Calculated properties

| crystal | functional | remark | E_ad, free-atom reference (negative for exothermic adsorption) [eV] |
|---|---|---|---|
| single Ru adatom on the Ru_0.75Pd_0.25 surface alloy on Ru(0001) (alloyed in the top layer only) | DFT-PBEsol | the same calculation in r2SCAN+rVV10 missed its lab check on metal adatoms; the added element's arrangement is assumed | -6.469 |
| isolated Ru adatom on a pseudomorphic Ir monolayer on Cu(111) | r²SCAN+rVV10 | this method missed its lab check on metal adatoms; functionals disagree on its spin; the added element's arrangement is assumed | -5.125 |
| a single Cu adatom on one layer of pseudomorphic Nb on W(110) | RPBE | the same calculation in r2SCAN+rVV10 missed its lab check on metal adatoms; the added element's arrangement is assumed | -3.019 |